Computed values

Within BEEF-vdW on rev-vdW-DF2 geometries, an ordered monolayer of the alkyne C12H5F17 (R-C≡CH → RCC* + ½ H2, R = 1H,1H,2H,2H-perfluorodecyl) on clean TiN(100) surface (remark: this kind of calculation missed its lab check) is found to have a most stable coverage by energy per molecule (among 2.8, 3.2 and 3.74) of 3.20 molecules/nm².

Within r²SCAN, a C vacancy near the SiO2 interface on both polar faces of 4H-SiC (model 3) (3.2 Å into 4H-SiC from interface 2 (C face, (000-1), 4H-SiC/SiO2), site bonded to 4 Si) (remark: one site in one model; a metastable level in HSE06; includes a wider rearrangement of the stack; the carrier is trapped on other atoms nearby; involves a charge that breaks a bond of the interface's own; the same calculation in HSE06 missed its lab check) is found to have a (0/-1) charge transition level above the VBM of 4H-SiC of 2.29 eV.

Within r²SCAN, P_i in zinc blende AlAs (remark: a lower state may be missing; the guest may have taken a host atom's site) is found to have an unpaired-electron count n_unp at a net charge of +3 of 0.0.

Within HSE06 on r2SCAN geometries, a Zn atom (bonded to 4 O; 3.48 Å from the defect) at an O vacancy (charge +2; the missing O was bonded to 1 In, 1 Ga and 2 Zn; nearest metals Ga at 2.2 Å, Zn at 2.2 Å, Zn at 2.3 Å, In at 2.5 Å and Zn at 2.9 Å) in amorphous In-Ga-Zn-O (In:Ga:Zn = 1:3:6) (remark: such values missed their lab check; a learned potential made the glass) is found to have an electric quadrupole interaction constant C_Q(⁶⁷Zn) of 24.6 MHz.

Within r2SCAN+rVV10, the band of the bend of OH bonded to two Al and Hf (mixed with the bend of OH bonded to two Al; the lower in wavenumber of 2 such; 2 modes per cell) at the reacting site before the step O-H* + (O)2HfCl2* → (O)3HfCl* + HCl (earlier: HfCl4 binds at O-H and loses Cl as HCl, then the grafted group loses Cl as HCl to another O-H) on hydroxylated α-Al2O3(0001) (15.3 bridging OH/nm²) (1.4 nm² surface cell) is found to have a relative weight of the specified vibration in the band of 46 %.

the aqueous conversion of [Fe(C10H12N2O8)(OH)]²⁻ (distorted pentagonal bipyramidal, sextet, ligand bound by 2 amine N and 4 carboxyl O) to [Fe(C10H12N2O8)(OH)]²⁻ (octahedral, sextet, ligand bound by 2 amine N and 3 carboxyl O) (ligand, in any protonation state: ethylenediaminetetraacetate) was studied in LC-ωPBE-D3(BJ)/SMD//B3LYP-D4 with no outer waters (remark: not checked against measurements), where its standard free energy change ΔG° at 25 °C equals -13.9 kJ/mol.

the oxo-transfer reaction Ir(CH2CHCH2)(CO)3 + N2O → IrO(CH2CHCH2)(CO)3 + N2 in the gas phase was studied in ωB97X-D3(BJ) (remark: a species has a lower, rearranged form), where its d(Ir–O) of the new bond in the first product equals 1.83 Å, its Mayer bond order of the new Ir-O bond in the first product equals 1.37 and its Ir Hirshfeld charge (first product) equals 0.20 e.

An ordered monolayer of the phosphonic acid C12H24F3O3P (R-PO(OH)2 → RPO3H* + ½ H2, R = 12,12,12-trifluorododecyl) on unmodified nickel (111) (Γ = 3.21 molecules nm⁻², 1/cell) was studied in rev-vdW-DF2, where its total number of gauche linkages in the tails equals 0 per cell, its mean count of surface attachment bonds equals 2 per molecule and its mean bond length between adsorbate O and surface Ni equals 1.97 Å.